crystal, symmetry, system, functional, result
Pt3GeSi5, Imm2, -, DFT (PBE), E_f -0.4 eV per atom
TiTe, P4/nmm, -, isotropic Eliashberg theory in PBEsol, superconducting T_c within the isotropic approximation to Eliashberg theory 0.0 K
YTe, Pm-3m, "wavelength: 532, thickness: 10", DFT (PBEsol), C* 3; planar-surface α_s 60 %; visible light transmittance of a 10 nm thick film 43 %; spectral bandwidth of optical hyperbolicity 0.00 eV
KBH4, P63mc, -, r2SCAN meta-GGA, "maximum thickness-extensional electromechanical coupling k_t² 13.6 %; largest e_33 over all crystal orientations 0.28 C m⁻²; largest transverse piezoelectric stress coefficient e31,f of a film clamped in plane 0.29 C m⁻²; maximum energy harvesting figure of merit e31,f²/ε 2.2 GPa; hydrostatic piezoelectric charge coefficient 5.0 pC/N; lowest eigenvalue of the piezoelectric strain tensor d_3jk (field along polar axis 3) -18.1 pC/N"